PBEsol run on Sc2Hf5ZrN2 [Amm2] finished: density = 10.15 g/cc, mean nearest-neighbor separation = 2.352 Å, lattice parameter a = 9.503 Å, b lattice parameter = 3.165 Å, unit cell dimension c = 11.98 Å, average bond length from Zr to its 2 closest atoms = 2.405 Å
LDA run on Li4SSe [R-3m] finished: calculated minimum direct band gap = 3.367 eV